Simulation summary

| Compound | Symmetry | System | Method | Remark | Result |
|---|---|---|---|---|---|
| CH3CH(CH3)OH on (CH3)3CN/Mo(110) at a precoverage of 2.9 (CH3)3CN/nm² | - | supercell area of 1.75 nm² | r²SCAN+rVV10//rev-vdW-DF2 | the same calculation in rev-vdW-DF2 missed its lab check on clean surfaces; the clean surface's cell may differ in width | adsorption energy difference from the bare surface (positive if weaker) 0.61 eV |
| the reaction MoF5(g) + 17/8 Si2H6(g) → MoSi2(s) + 1/4 SiF4(g) + 2 SiF2(g) + 51/8 H2(g) | - | - | RPBE//rev-vdW-DF2 | this method missed its lab check, putting depositions too far uphill | reaction energy from total electronic energies -3.91 eV; Δ_rG at 200 °C, p_i = 1 bar for every gas -6.98 eV; Δ_rG at 300 °C, p_i = 1 bar for every gas -7.55 eV; Δ_rG at 400 °C, p_i = 1 bar for every gas -8.13 eV |
| amorphous SiO2 surface carrying 4.1 × 10¹⁴ OH/cm² | - | band of the symmetric Si-Cl stretch of Cl bonded to Si (the higher in wavenumber of 2 such; one mode per cell) at the reacting site after the step O-H* + Si2Cl6 → O-Si(SiCl3)Cl2* + HCl (SiCl3 = trichlorosilyl), 1.5 nm² surface cell | rev-vdW-DF2 | one small patch, and a learned potential made the glass; the product may have lower forms | avg. bond length (stretching bonds) 2.054 Å |
| 4H-silicon carbide | - | complex of a Si-site vacancy and a P dopant on a Si site, hk configuration on the Si sublattice, M = 3 μB (q = 0) and 2 μB (q = -1), metastable geometry in the 0 charge state | DFT-r2SCAN | - | total mass-weighted distortion ΔQ (0/-1) 0.64 amu^½ Å; largest atomic displacement between the 0 and -1 charge states 0.07 Å |
| mono-Br-terminated Si(100)-(2×1) (one Br bonded to each dimer atom) | - | etch step (*Si)2SiBr2 + Br(g) → (*Si)SiBr3 + *Si• (Br• breaking the Si-Si back bond; once the site has reacted with 1 Br2), 1.18 nm² supercell | RPBE//r²SCAN+rVV10 | r2SCAN+rVV10 missed its lab check on barriers; includes the strain of a crowded layer; its electronic state is in doubt; one ligand starts as a bridge to another atom; other bonds change too; semilocal DFT tends to lower or remove radicals' barriers | activation energy of the reverse reaction 1.39 eV |
| amorphous In-Zn oxide (In:Zn = 1:2) | - | O atom (bonded to 1 In and 3 Zn; 2.61 Å from the defect) at interstitial H (charge +1; as a hydroxyl; nearest metals Zn at 2.4 Å, Zn at 2.5 Å, In at 2.7 Å, In at 2.7 Å and Zn at 3.0 Å) | LAK on r²SCAN geometries | such values missed their lab check; a learned potential made the glass | nuclear quadrupole coupling constant C_Q of ¹⁷O 3.19 MHz |
| gallium(III) nitride | P6_3mc, No. 186 | Se on N's site at the threading edge (a-type) dislocation, Burgers vector 1/3⟨11-20⟩, line along [0001], glide plane (1-100), core structure: 8 ring, one defect per 10.4 Å of line | HSE06 on r²SCAN geometries | not checked against measurements | ground-state charge of the core-segregated defect with E_F at the middle of the band gap 1 e; most stable charge state in the bulk with the Fermi level at mid-gap 1 e; charge transition level ε(+1/0) at the dislocation core, relative to the bulk VBM 2.08 eV; charge transition level ε(0/-1) at the dislocation core, relative to the bulk VBM 2.12 eV |
| Ge(110) with one H on every top Ge atom after H→Br exchange of 6.6 per nm² | - | removal of one surface atom as GeBr(g), 1.36 nm² supercell | RPBE//r²SCAN+rVV10 | not checked against measurements; an upper bound | removal energy at the easiest site found, with any ligands taken from the surface 2.21 eV |
| bare β-Ga2O3(010) | - | C atom (in C3H9Si; bonded to 3 H and Si; one of 3 alike) of reacted SiHMe3 (split into C3H9Si (on O) and H (on Ga)), coverage 0.73 per nm² | PBEsol ΔSCF on r²SCAN+rVV10 geometries | its lab check passed, but had no case like this; the surface is metastable, as it has a lower form; other products may be lower | C 1s BE (vs. E_vac of the adsorbate-free surface, one-point calibration to experiment) 289.79 eV |
| one Rh atom filling a monovacancy 4.6 Å beneath the Pt(111) surface | - | - | RPBE on rescaled rev-vdW-DF2 geometries | the same calculation in rev-vdW-DF2 missed its lab check on pure metals | ΔE_sub (Rh from Rh(s), Pt to Pt(s)) -0.06 eV |
| bare monoclinic-phase HfO2 (-111) substrate | - | adsorbed product of the step SiH(NMe2)3 → SiH(NMe2)2* + NMe2*, adsorbate coverage of 0.76 per nm² | r²SCAN on r²SCAN+rVV10 geometries | the product may have lower forms | E_vac(with adsorbate) − E_vac(without adsorbate) -1.00 eV |
| SiH3SiH2SiH2* on Si-terminated CoSi2(111) at a preadsorbed EtCp coverage of 3.4 nm⁻² | - | supercell area of 1.49 nm² | optB88-vdW//rev-vdW-DF2 | the same calculation in rev-vdW-DF2 missed its lab check on clean surfaces; the layer has a lower arrangement that the search missed | ΔE_form (ref. SiH4(g) and H2(g)) 0.32 eV |
| reaction H2* + I* -> HI* + H* on aluminum/scandium-terminated Al3Sc(111) precovered with 6.0 I/nm² | - | supercell area of 1.16 nm² | r²SCAN+rVV10//rev-vdW-DF2 | not checked against measurements | surface reaction energy ΔE, each adsorbate in its own cell 0.66 eV |
| AlN | P63mc | ordered alloy with O on 1 of 8 N sites, wurtzite structure, neutral Al8N7O cell of symmetry P1, in tension along [0001], other stresses relaxed | DFT-r2SCAN | the cell distorts with no load, and only one orientation of that was followed; a metastable form, as the cell has a lower one with no load | E_strain at tensile strain ε = 13.3% 178.4 meV atom⁻¹; E_strain at tensile strain ε = 13.6% 187.4 meV atom⁻¹ |
| 6-cation-layer rutile (P42/mnm) GeO2(110) slab in vacuum | - | p(2×1), clean surfaces, 1 Si on Ge sites per 36 Å², dopants in the top cation layer | LDA on r²SCAN+rVV10 geometries | not checked against measurements | solution energy (taking up α-cristobalite and giving off rutile GeO2) 0.452 eV per Si; ΔE_vac(doped) − ΔE_vac(undoped) with ΔE_vac taken as dopant-side face minus far face 0.12 eV |
| an extra Ir atom in silicon-rich hydrogenated amorphous silicon nitride (SiN:H) with 13% H | - | charge 0, mean over cells | DFT-r2SCAN | the glass is a bond-switching model | M_tot (initial state of migration) 1 Bohr magnetons; first-neighbor distance of Ir at the starting point of the migration path 1.96 Å; strain energy of the amorphous host at the initial state of the hop 4.61 eV |
| amorphous InGaZnO_x (In/Ga/Zn molar ratio 2/1/3) | - | 90 O atoms, pristine, quenched model 5 | DFT-r2SCAN | not checked against measurements; a learned potential made the glass | initial-state ΔBE(O 1s), avg. of the 3 atoms bonded to 4 Zn vs. avg. of all O -0.16 eV |
| hexagonal germania | - | Ge-site vacancy, total magnetic moment 0 μB for q = -2 and 1 μB for q = -3, metastable configuration at q = -2 | DD-r²SCAN | a lower electronic state was found; one charge is never the lowest (negative U); an unsure charge correction; one vibration describes it poorly; from an extrapolated curve; such values missed their lab check | Huang–Rhys factor S for relaxation in charge state -3 from the geometry of charge state -2 54 |
| zinc-blende GaAs | F-43m | B on Ga's site next to interstitial H, charge +1, Cs symmetry, local vibrational mode: the 2nd highest of 6, shared by the defect's B and H | PBEsol at r²SCAN's lattice | the structure may be metastable in r2SCAN | harmonic vibrational frequency (64-site supercell, single k-point) 583 cm-1 |
| clean NiAl(110) | - | surface Ni atom (bonded to 6 Al and 4 Ni, and to C of the adsorbate; level with the adsorbate-free surface's top heavy atom) beside adsorbed MgCp2 (with a ligand detached from its metal), adsorbate coverage of 1.08 per nm² | r²SCAN+rVV10 | partly dissociated, with a bond stretched by over 18% | Ni-Al bond length (min) 2.47 Å; longest Ni–Al bond 2.53 Å; lower end of the Ni–Ni bond-length range 2.84 Å; longest Ni–Ni bond 2.95 Å; length of the Ni-C bond to the adsorbed species 2.13 Å |
| adsorbate-free Pd(111) | - | surface Pd atom (bonded to H and 9 Pd, and to Si of the adsorbate; 0.1 Å above the adsorbate-free surface's top heavy atom) beside reacted SiH2Cl2 (split into Cl2Si (on Pd) and 2 × H (on Pd)), adsorbate coverage of 0.95 per nm² | PBEsol ΔSCF on r²SCAN+rVV10 geometries | its lab check passed, but had no case like this; other products may be lower | Pd 3d5/2 binding energy (referenced to the Fermi level, calibrated to one measured line) 335.95 eV; E_B(Pd 3d5/2) − E_B(substrate Pd 3d5/2) 0.86 eV |
| amorphous InGaO_x (In/Ga = 2/1) | - | O atom (bonded to 3 In and 1 Ga; 2.92 Å from the defect) at an O vacancy (charge 0; the missing O was bonded to 1 In and 2 Ga; nearest metals Ga at 1.7 Å, Ga at 2.0 Å, In at 2.4 Å, In at 2.9 Å and Ga at 3.7 Å) | LAK on r²SCAN geometries | such values missed their lab check; a learned potential made the glass; it may ionize in a larger cell | nuclear quadrupole coupling constant C_Q of ¹⁷O 3.11 MHz |
| bixbyite yttria | - | complex of an Al dopant on an Y site and an Al dopant on an Y site, charge 0, on the Y site with 6 O at 2.25 to 2.33 Å and the Y site with 6 O at 2.28 Å, atom: Al with 5 O at 1.85 to 2.05 Å, part of the defect | HSE06 ΔSCF on r²SCAN geometries | such values missed their lab check, which had only other elements | Al 2p XPS chemical shift vs. Al on the Y site (q = 0) -0.02 eV |
| Cl/NH-terminated β-Si3N4(0001) (6.0 Cl/nm², 6.0 NH/nm²) | - | etch step (*N)2SiCl2 + HCl(g) → (*N)SiCl3 + *NH (HCl breaking the Si-N back bond; once the site has reacted with 1 HCl; the site also has a dative bond to *NH2), cell area 1.50 nm² | HSE06-D3(BJ)//r²SCAN+rVV10 | not checked against measurements; includes the relief of any strain from the step before; other bonds change too | ΔE (separated reactants → product) -1.21 eV |